Calculated properties

Crystal	Space group	System	Theory	Remark	Maximum eigenvalue of the electron effective mass tensor at the HSE06 level [m_e]	Maximum HSE06 carrier effective mass (electron or hole, any direction) [m_e]
NaSbSe2	C2/c	carriers: both	HSE06	or more	50	50